harmonic transition-state theory on RPBE//rev-vdW-DF2 run on the reaction CH3CHCH3* → CH3CHCH2* + H* on Si/Ti-terminated Ti5Si3(0001) (remark: the program warned about an electronic state; the barrier may be too low, as DFT didn't follow the whole path) finished: log10 of the forward rate constant in s⁻¹ (200 °C) = 4.7, log10 of the forward rate constant in s⁻¹ (300 °C) = 6.1, log10 of the forward rate constant in s⁻¹ (400 °C) = 7.1, log10 of the backward rate constant in s⁻¹ (300 °C, per site at unit coverages) = -2.4
r2SCAN+rVV10 run on Nb_6 on single-layer WS2, adsorbed without reacting with the surface (remark: this method missed its lab check) finished: energy of the heaped or upright form less the flat-lying form = -2.77 eV
RPBE//rev-vdW-DF2 run on NO on Mo(110) at an initial Cp coverage of 2.3 nm⁻², 1.75 nm² surface supercell (remark: the same calculation in rev-vdW-DF2 missed its lab check on clean surfaces) finished: adsorption energy (negative if bound) = -2.88 eV
HSE06 on r2SCAN geometries run on amorphous oxide of In and Ga in the atomic ratio 2:1, O atom (bonded to 1 In and 2 Ga at 1.89 to 2.12 Å), melt-quench model no. 6, without defects (remark: such values missed their lab check; a learned potential made the glass) finished: quadrupole coupling C_Q of ¹⁷O = 4.90 MHz